Relaxed structures from a DFT study of the aqueous cleavage of the Si-Ge bond of Si(GeH3)(OH)2-GeH3 (a cluster model of SiGe) by water; no further explicit waters

They can include metastable forms and fragments. Learned potentials proposed many of the starting structures.

The reactants' complex (2 Ge, 10 H, 3 O and 1 Si atoms, singlet), relaxed in B3LYP-D4 in a continuum of water:
16
pbc="F F F"
O 1.393 1.636 0.073
Si 0.663 0.14 -0.008
O 0.186 -0.391 1.482
Ge -1.242 0.493 -1.415
Ge 2.216 -1.494 -0.815
O -2.146 0.694 2.35
H 2.256 1.702 0.513
H -0.657 -0.017 1.849
H -1.975 -0.839 -1.677
H -2.247 1.46 -0.746
H -0.841 1.092 -2.78
H 1.561 -2.888 -0.904
H 2.724 -1.119 -2.224
H 3.443 -1.602 0.117
H -2.538 1.109 1.564
H -2.795 0.025 2.621

The products' complex (2 Ge, 10 H, 3 O and 1 Si atoms, singlet), relaxed in B3LYP-D4 in a continuum of water:
16
pbc="F F F"
O 0.367 1.785 1.128
Si -0.895 0.72 1.157
O -2.028 1.378 2.15
Ge -1.695 0.289 -1.049
Ge 2.324 -1.335 -0.936
O -0.526 -0.669 1.963
H 1.091 1.624 0.502
H -2.367 2.262 1.946
H -0.559 -0.213 -1.962
H -2.277 1.575 -1.671
H -2.806 -0.781 -1.027
H 2.246 0.181 -0.684
H 2.161 -1.613 -2.439
H 3.687 -1.863 -0.453
H 0.079 -1.297 1.537
H 1.198 -2.042 -0.162

An intermediate (2 Ge, 10 H, 3 O and 1 Si atoms, singlet), relaxed in B3LYP-D4 in a continuum of water:
16
pbc="F F F"
O 1.121 0.499 -0.252
Si -0.11 -0.587 0.406
O -1.071 -0.79 -0.886
Ge 0.923 -2.597 1.131
Ge -1.068 2.873 -1.638
O -0.778 0.21 1.663
H 1.857 0.817 0.308
H -1.388 0.007 -1.377
H -0.175 -3.551 1.625
H 1.897 -2.268 2.271
H 1.674 -3.215 -0.057
H 0.476 2.282 -1.592
H -1.634 1.442 -2.143
H -1.313 2.487 -0.095
H -1.203 1.072 1.497
H 0.79 1.319 -0.861
